Simulation summary

monoclinic Na2Sb2Se3S in No. 6 | DFT-r2SCAN | optical absorption threshold at 10 per micron: 2.078 eV | 589 nm reflectivity: 38.69 % | n at 589 nm: 4.233 | imaginary part of the refractive index at 589 nm: 0.480 | n at 193 nm: 0.615 | imaginary part of the refractive index at 193 nm: 1.695
tetragonal Ca4GeS5 in No. 79 | DFT-r2SCAN | optical absorption threshold at 10 per micron: 2.874 eV | 589 nm reflectivity: 20.82 % | n at 589 nm: 2.678 | imaginary part of the refractive index at 589 nm: 0.000 | n at 193 nm: 1.887 | imaginary part of the refractive index at 193 nm: 1.480
monoclinic Ag2Zn2TeO6 in No. 12 | DFT-PBEsol | optical absorption threshold at 10 per micron: 3.267 eV | 589 nm reflectivity: 16.02 % | n at 589 nm: 2.333 | imaginary part of the refractive index at 589 nm: 0.062 | n at 193 nm: 1.887 | imaginary part of the refractive index at 193 nm: 0.990
CeLuGa2O6 in R32 | DFT-r2SCAN | optical absorption threshold at 10 per micron: 5.147 eV | 589 nm reflectivity: 13.16 % | n at 589 nm: 2.139 | imaginary part of the refractive index at 589 nm: 0.006 | n at 193 nm: 2.645 | imaginary part of the refractive index at 193 nm: 0.445
MgTe in Fm-3m | DFT-PBEsol | optical absorption threshold at 10 per micron: 2.453 eV | 589 nm reflectivity: 33.42 % | n at 589 nm: 3.740 | imaginary part of the refractive index at 589 nm: 0.030 | n at 193 nm: 1.241 | imaginary part of the refractive index at 193 nm: 2.752
rhombohedral Ag3TeS3F in No. 160 | DFT-PBEsol | optical absorption threshold at 10 per micron: 1.677 eV | 589 nm reflectivity: 28.82 % | n at 589 nm: 2.973 | imaginary part of the refractive index at 589 nm: 0.961 | n at 193 nm: 2.172 | imaginary part of the refractive index at 193 nm: 1.071
monoclinic SnPb5S3Te3 in No. 8 | MGGAC | optical absorption threshold at 10 per micron: 1.816 eV | 589 nm reflectivity: 45.17 % | n at 589 nm: 4.874 | imaginary part of the refractive index at 589 nm: 1.028 | n at 193 nm: 1.127 | imaginary part of the refractive index at 193 nm: 1.901
tetragonal yttrium tantalate in No. 88 | DFT-r2SCAN | optical absorption threshold at 10 per micron: 5.354 eV | 589 nm reflectivity: 13.37 % | n at 589 nm: 2.153 | imaginary part of the refractive index at 589 nm: 0.000 | n at 193 nm: 2.447 | imaginary part of the refractive index at 193 nm: 0.977
Ca2LaRuO6 in R-3, Ir substituting for Ru, 1 in 4 | DFT-r2SCAN | optical absorption threshold at 10 per micron: 2.254 eV | 589 nm reflectivity: 22.58 % | n at 589 nm: 2.774 | imaginary part of the refractive index at 589 nm: 0.299 | n at 193 nm: 2.257 | imaginary part of the refractive index at 193 nm: 1.043
rhombohedral tin sesquioxide in No. 148 | rev-vdW-DF2 | optical absorption threshold at 10 per micron: 2.843 eV | 589 nm reflectivity: 18.29 % | n at 589 nm: 2.494 | imaginary part of the refractive index at 589 nm: 0.000 | n at 193 nm: 1.849 | imaginary part of the refractive index at 193 nm: 1.043
orthorhombic Cs2LiAgBrCl3 in No. 25 | M11 | optical absorption threshold at 10 per micron: 9.773 eV | 589 nm reflectivity: 4.169 % | n at 589 nm: 1.513 | imaginary part of the refractive index at 589 nm: 0.000 | n at 193 nm: 1.592 | imaginary part of the refractive index at 193 nm: 0.000
SiN2 in Pa-3 | rSCAN | optical absorption threshold at 10 per micron: 6.687 eV | 589 nm reflectivity: 15.30 % | n at 589 nm: 2.285 | imaginary part of the refractive index at 589 nm: 0.000 | n at 193 nm: 2.869 | imaginary part of the refractive index at 193 nm: 0.008
RbC3O3 in C2/m, neutral He interstitial, 28-atom cell | DFT-PBEsol | optical absorption threshold at 10 per micron: 1.182 eV | 589 nm reflectivity: 45.31 % | n at 589 nm: 0.821 | imaginary part of the refractive index at 589 nm: 1.640 | n at 193 nm: 1.538 | imaginary part of the refractive index at 193 nm: 0.112
monoclinic BaSiS3 in No. 12 | mBJ | optical absorption threshold at 10 per micron: 4.460 eV | 589 nm reflectivity: 13.82 % | n at 589 nm: 2.183 | imaginary part of the refractive index at 589 nm: 0.000 | n at 193 nm: 2.633 | imaginary part of the refractive index at 193 nm: 1.175
monoclinic CsTlCu2Ti2Se6 in No. 6 | DFT-PBEsol | optical absorption threshold at 10 per micron: 1.176 eV | 589 nm reflectivity: 39.65 % | n at 589 nm: 3.447 | imaginary part of the refractive index at 589 nm: 1.752 | n at 193 nm: 1.598 | imaginary part of the refractive index at 193 nm: 1.573
thortveitite-type zinc pyrovanadate | DFT-r2SCAN | optical absorption threshold at 10 per micron: 2.619 eV | n at 589 nm: 2.650 | imaginary part of the refractive index at 589 nm: 0.000 | n at 193 nm: 1.971